BaMg2Zn [Cmcm] was studied in r2SCAN, where its unscreened Drude plasma energy equals 3.50 eV, its minimum unscreened plasma energy over polarizations equals 2.81 eV, its energy of the lowest-lying plasmon equals 9.29 eV, its Q_LSP (−ε′/ε″) at 633 nm equals 0.50, its absorptance averaged over the solar spectrum in the opaque limit equals 36 % and its visible light transmittance of a 10 nm film equals 28 %.
Within r2SCAN+rVV10, Ta₂NbSe₂S₄ [No. 8] is found to have an elastic modulus c46 of 2.7 GPa.
Within r2SCAN, ScHf₃C₂Se₂ [No. 156] is found to have an E_form of -1.33 eV atom⁻¹.
Within r2SCAN+rVV10, AmI₂ [No. 14] is found to have an elastic modulus c46 of -1.1 GPa.